First-principles data

We ran rev-vdW-DF2 on the surface reaction NH2N_ads → NHN_ads + H_ads on single-crystal Ru(0001) and found that its N-H separation at the saddle point for the dissociating bond is 1.47 Å, its TS imaginary mode frequency with a frozen slab (absolute value) is 1277 1/cm, its total net Bader charge of the adsorbed species in the TS geometry is -0.63 e and its zero-point vibrational energy correction to the forward reaction barrier is -0.23 eV.

When the surface reaction NHN_ads → N2_ads + H_ads on single-crystal Rh(111) is calculated with rev-vdW-DF2 (remark: the saddle is mainly another motion than the bond's breaking), the N-H separation at the saddle point for the dissociating bond is 1.05 Å, the TS imaginary mode frequency with a frozen slab (absolute value) is 91 1/cm, the total net Bader charge of the adsorbed species in the TS geometry is -0.13 e and the zero-point vibrational energy correction to the forward reaction barrier is -0.07 eV.

When the rearrangement of Hf(NH2)I4* into Hf(HI)(NH)I3* on the Hf/N termination of HfN(100) is calculated with rev-vdW-DF2 (remark: the program warned about an electronic state), the N-H separation at the saddle point for the dissociating bond is 2.39 Å, the I-H bond length in the transition state (forming bond) is 1.64 Å, the TS imaginary mode frequency with a frozen slab (absolute value) is 263 1/cm, the total net Bader charge of the adsorbed species in the TS geometry is -1.06 e and the zero-point vibrational energy correction to the forward reaction barrier is -0.20 eV.

We ran rev-vdW-DF2 on the reaction Me-amd* + N2H4* → HMe-amd* + NH2NH* on Cu(111) (HMe-amd: N,N'-dimethylacetamidine, Me-amd: N,N'-dimethylacetamidinate) and found that its N-H separation at the saddle point for the dissociating bond is 1.36 Å, its N-H bond length in the transition state (forming bond) is 1.24 Å, its TS imaginary mode frequency with a frozen slab (absolute value) is 880 1/cm, its total net Bader charge of the adsorbed species in the TS geometry is -0.43 e and its zero-point vibrational energy correction to the forward reaction barrier is -0.13 eV.

We ran rev-vdW-DF2 on NH2(ads) → NH(ads) + H(ads) on NiSi(111) with mixed Ni/Si termination and found that its N-H separation at the saddle point for the dissociating bond is 1.45 Å, its TS imaginary mode frequency with a frozen slab (absolute value) is 1445 1/cm, its total net Bader charge of the adsorbed species in the TS geometry is -1.27 e and its zero-point vibrational energy correction to the forward reaction barrier is -0.13 eV.

When NH3* + Cl* → NH2* + HCl* on the Si-terminated TiSi(210) surface (b < c < a) is calculated with rev-vdW-DF2, the N-H separation at the saddle point for the dissociating bond is 3.52 Å, the H-Cl bond length in the transition state (forming bond) is 1.30 Å, the TS imaginary mode frequency with a frozen slab (absolute value) is 87 1/cm, the total net Bader charge of the adsorbed species in the TS geometry is -0.50 e and the zero-point vibrational energy correction to the forward reaction barrier is -0.18 eV.

When the reaction Mo(NH)(PF3)* → MoN(PF3)* + H* on Mo/N-terminated β-Mo2N(001) is calculated with rev-vdW-DF2 (remark: the barrier may be far too high, as the path may not begin at the reactant's lowest pose), the N-H separation at the saddle point for the dissociating bond is 1.52 Å, the TS imaginary mode frequency with a frozen slab (absolute value) is 1164 1/cm, the total net Bader charge of the adsorbed species in the TS geometry is -0.78 e and the zero-point vibrational energy correction to the forward reaction barrier is -0.14 eV.

When CHNH2(ads) → CHNH(ads) + H(ads) on CoSi2(110) with mixed Co/Si termination is calculated with rev-vdW-DF2, the N-H separation at the saddle point for the dissociating bond is 1.50 Å, the TS imaginary mode frequency with a frozen slab (absolute value) is 1265 1/cm, the total net Bader charge of the adsorbed species in the TS geometry is -1.27 e and the zero-point vibrational energy correction to the forward reaction barrier is -0.23 eV.